Simulation summary

rev-vdW-DF2 on r2SCAN+rVV10 geometries predicts that an isolated O2 molecule on unsupported graphene with a V6 pore (one hexagon removed) lined by 6 O atoms in place of C (in its physisorption well on the way out) has a total spin magnetic moment of 2 Bohr magnetons.
RPBE//rev-vdW-DF2 predicts that AlF2I* → AlF2* + I* on Al/Ni-terminated NiAl(110) (remark: a bond is so stretched that an adsorbate may be little more than its pieces) has an activation energy from the adsorbed reactant of 0.09 eV.
HSE06 on r2SCAN geometries predicts that an In atom (bonded to 5 O; 3.88 Å from the defect) at an O vacancy holding two H (charge 0; as two H on metals; the missing O was bonded to 1 In, 1 Ga and 1 Zn; nearest metals Ga at 1.8 Å, Zn at 2.2 Å, In at 2.3 Å, Zn at 2.8 Å and Ga at 3.6 Å) in non-crystalline InGaZnO4 (remark: such values missed their lab check, which had only other elements; a learned potential made the glass; includes a lasting rearrangement of the glass) has a ¹¹⁵In quadrupolar coupling constant C_Q of -174 MHz.
ωB97X-D3(BJ) gives gaseous CH2ClBr⁺ (doublet, cation of: bromochloromethane) an angle between two C–H bonds of 117 deg.
scalar-relativistic PBE0 gives an isolated neutral K–Rb atom pair (lowest state identified, atoms colliding head-on, vs. initial relative kinetic energy) (remark: not checked against measurements) a distance of closest approach r0 at E = 1 eV of 2.560 Å, a distance of closest approach r0 at E = 3 eV of 2.198 Å, a distance of closest approach r0 at E = 10 eV of 1.812 Å, a distance of closest approach r0 at E = 30 eV of 1.466 Å, a distance of closest approach r0 at E = 100 eV of 1.098 Å and a distance of closest approach r0 at E = 300 eV of 0.811 Å.
r2SCAN + spin-orbit coupling + Boltzmann transport with a constant mean free path gives Ta2Be17 (R-3m, rhombohedral) (geometry optimized at the r²SCAN level) (remark: the same calculation in r2SCAN missed its lab check) an ordinary Hall coefficient for B ∥ a and ωcτ ≪ 1 at 295 K (RH < 0 for electrons) of 3.89 ×10⁻¹⁰ m³/C, a low-field ordinary Hall coeff. (295 K, B ∥ c, n-type negative) of 0.715 ×10⁻¹⁰ m³/C and an orientationally averaged weak-field ordinary Hall coefficient at 295 K of 2.83 ×10⁻¹⁰ m³/C.
rev-vdW-DF2 gives breakdown of SiCl2CH3 already adsorbed on molybdenum (110) into CH3* and SiCl2* (remark: this method missed its lab check; the barrier may be far too high, as the path may not begin at the reactant's lowest pose; further bonds break past the saddle) an activation energy from the adsorbed reactant of 2.47 eV.
harmonic transition-state theory on r2SCAN+rVV10//rev-vdW-DF2 predicts that the reaction BHCl2* → BHCl* + Cl* on Ru(0001) (remark: the same calculation in rev-vdW-DF2 missed its lab check on barriers) has a log10 of the forward rate constant in s⁻¹ at 200 °C of 12.2, a log10 of the forward rate constant in s⁻¹ at 300 °C of 12.3, a log10 of the forward rate constant in s⁻¹ at 400 °C of 12.4, a log10 kb (s⁻¹ per site, unit coverages) at 300 °C of 4.7 and a log10 of the reaction probability per gas-surface collision at 300 °C of 0.0.
r2SCAN+rVV10 predicts that the reaction SiHCl3(g) → SiHCl2* + Cl* (dissociative adsorption; the two halves go to facing atoms of two dimer rows) at whichever two nearby dimer atoms give the lowest path (bare Ge and bare Ge) on clean Ge(001)-2×1 at an in-plane strain of +1.5% (2.64 nm² surface cell) has an interatomic distance of the newly created Si-Ge bond in the reaction product of 2.37 Å and an interatomic distance of the newly created Cl-Ge bond in the reaction product of 2.22 Å.
optB88-vdW//rev-vdW-DF2 predicts that CH3OH on Rh(211) (remark: the same calculation in rev-vdW-DF2 missed its lab check on binding energies) has an adsorption free energy in the harmonic approximation at 200 °C and 10 Pa of 0.30 eV, an adsorption free energy in the harmonic approximation at 300 °C and 10 Pa of 0.53 eV and an adsorption free energy in the harmonic approximation at 400 °C and 10 Pa of 0.76 eV.
r2SCAN+rVV10 gives the band of the As-H stretch of AsH2 bonded to Si (2 modes per cell) at the reacting site after the step AsH3(g) → AsH2* + H* (at the two atoms of one dimer (bare Si and bare Si)) on clean Si(001)-(2×1) surface (cell area 2.4 nm²) (remark: the product may have lower forms) an intensity-weighted harmonic frequency ΣI_iω_i/ΣI_i of 2138 cm-1, a Morse-corrected vibrational frequency of 2057 cm-1 and a ν̃_harm with H replaced by ²H of 1522 cm-1.
transition-state theory on ωB97M-V//r2SCAN+rVV10 gives the reaction OH* + MeSO3H → O3SMe* + H2O (MeSO3H = methanesulfonic acid) on amorphous SiO2 surface bearing 4.1 OH groups per nm² (1.45 nm² surface unit cell, gas-phase pressure of 10 Pa) (remark: r2SCAN+rVV10 missed its lab check on sticking probabilities; one patch of a glass that a learned potential made; the slab has a lower form) an Arrhenius parameter Ea for the rate constant from the adsorbed state at 250 °C of 0.65 eV, a log10 of the first-order rate constant for reaction of the adsorbed species, in s⁻¹, at 250 °C of 4.7, a log10(k_rev/s⁻¹) at 250 °C of 7.8 and a log10 of the fraction of impinging molecules that react at 250 °C of -2.2.
HSE06 + Boltzmann transport with a constant mean free path predicts that SrPt2 (Fd-3m, cubic) (geometry optimized at the r²SCAN level) (remark: not checked against measurements) has an orbital magnetoresistance with the field perpendicular to the current (three-axis average, field × mean free path = 100 T nm) of 1.3 %, an orbital magnetoresistance with the field perpendicular to the current (three-axis average, field × mean free path = 1000 T nm) of 55 %, an ordinary (orbital) longitudinal magnetoresistance averaged over three axes at a field–mean-free-path product of 100 T nm of 0.66 % and an ordinary (orbital) longitudinal magnetoresistance averaged over three axes at a field–mean-free-path product of 1000 T nm of 18 %.
rev-vdW-DF2 gives single strontium adatom on suspended monolayer NbS2 (1H polytype) without defects (remark: not checked against measurements) a permeation barrier across the sheet, referenced to the landing site of 6.13 eV.
r2SCAN+rVV10//rev-vdW-DF2 gives MoCl2* + H* → MoCl* + HCl* on the Si-terminated (10-11) surface of hexagonal MoSi2 (remark: this method puts whole depositions too far uphill; a bond is so stretched that an adsorbate may be little more than its pieces) a reaction energy with each species adsorbed separately of 1.40 eV.
HSE06 on r2SCAN geometries predicts that an O atom (bonded to 1 In and 3 Zn; 3.02 Å from the defect) at interstitial H (charge -1; as a hydroxyl; nearest metals Zn at 2.5 Å, Zn at 2.5 Å, Zn at 2.6 Å, In at 2.6 Å and In at 2.6 Å) in amorphous In-Zn-O with In:Zn = 1:1 (remark: such values missed their lab check; a learned potential made the glass; metals trap two of the electrons, and in HSE06 such forms are almost never as stable as charge +1) has a ¹⁷O quadrupolar coupling constant C_Q of -1.79 MHz.